Simulation summary

* SiOCH model surface of methylated a-SiO$_2$ (2.8 Si-CH$_3$/nm², 1.4 OH/nm²), reaction C4H12NSi* + H2O → C4H13NOSi + H* at a full inhibitor layer of bis(dimethylamino)dimethylsilane (bound by SiMe2(NMe2)2 + H* → SiC4H12N* + C2H7N; 0.7 per nm²), 1.45 nm² surface unit cell: r2SCAN+rVV10 (remark: one patch of a glass that a learned potential made; the slab may have a lower form) net Bader charge of the reacting Si atom at the TS 3.08 e, net Bader charge of the reacting H atom at the TS 0.66 e